{"compound": "β-Si3N4", "space_group": "P63/m", "system": "Au on Si's site, net spin 2 μB at charge +1 and 1 μB at charge 0", "method": "HSE06", "remark": "the spin is unsure; such values missed their lab check", "E_rel (q = +1, from the q = 0 geometry) [eV]": 0.50, "SHR in charge state +1, from the geometry of charge state 0": 7.8, "effective phonon frequency ħΩ for charge state +1 in the +1/0 configuration coordinate diagram [meV]": 48, "E_rel (q = 0, from the q = +1 geometry) [eV]": 0.63, "SHR in charge state 0, from the geometry of charge state +1": 9.1, "effective phonon frequency ħΩ for charge state 0 in the +1/0 configuration coordinate diagram [meV]": 56}
{"compound": "monoclinic hafnium oxide", "system": "Ruᵢ, net spin 1 μB at charge +3 and 2 μB at charge +2", "method": "r2SCAN", "remark": "a lower electronic state was found; the spin is unsure; such values missed their lab check", "E_rel (q = +3, from the q = +2 geometry) [eV]": 1.17, "SHR in charge state +3, from the geometry of charge state +2": 34, "effective phonon frequency ħΩ for charge state +3 in the +3/+2 configuration coordinate diagram [meV]": 29, "E_rel (q = +2, from the q = +3 geometry) [eV]": 1.99, "SHR in charge state +2, from the geometry of charge state +3": 50, "effective phonon frequency ħΩ for charge state +2 in the +3/+2 configuration coordinate diagram [meV]": 37}
{"compound": "4H-SiC", "space_group": "P63mc", "system": "P on C's site next to a vacancy of Si, on the hexagonal site of Si and the quasi-cubic site of C, net spin 0 μB at charge -1 and 1 μB at charge -2, in a metastable form at charge -2", "method": "HISS", "remark": "the same atoms are lower as another defect; a lower electronic state was found; such values missed their lab check", "E_rel (q = -1, from the q = -2 geometry) [eV]": 1.07, "SHR in charge state -1, from the geometry of charge state -2": 33, "effective phonon frequency ħΩ for charge state -1 in the -1/-2 configuration coordinate diagram [meV]": 30, "E_rel (q = -2, from the q = -1 geometry) [eV]": 0.83, "SHR in charge state -2, from the geometry of charge state -1": 23, "effective phonon frequency ħΩ for charge state -2 in the -1/-2 configuration coordinate diagram [meV]": 33}
{"compound": "alpha-quartz SiO2", "space_group": "P3221", "system": "interstitial H next to interstitial O, net spin 0 μB at charge +1 and 1 μB at charge 0, in a metastable form at charge 0", "method": "DD-r²SCAN", "remark": "a lower electronic state was found; such values missed their lab check", "E_rel (q = +1, from the q = 0 geometry) [eV]": 3.99, "E_rel (q = 0, from the q = +1 geometry) [eV]": 5.87}